Simulation summary

r²SCAN+rVV10 gives In₃AlSb₄ (P4̄3m) a lattice thermal conductivity along the a axis at 300 K from the Boltzmann transport equation with r2SCAN of 12.19 W m-1 K-1, a BTE-calculated b-direction phonon thermal conductivity κ_ph at 300 K in r2SCAN of 12.19 W m-1 K-1, a phonon thermal conductivity along the c axis at 300 K from r2SCAN Boltzmann transport calculations of 12.19 W m-1 K-1, a mean free path above which phonons carry half of the heat at 300 K (Boltzmann transport, r²SCAN) of 245.7 nm, an isotropic average of the lattice thermal conductivity tensor at 300 K without isotopic disorder (phonon Boltzmann equation, r2SCAN meta-GGA) of 12.25 W m-1 K-1 and a four-phonon contribution to the total scattering rate of heat-carrying phonons at 300 K (BTE, r2SCAN) of 20.2 %.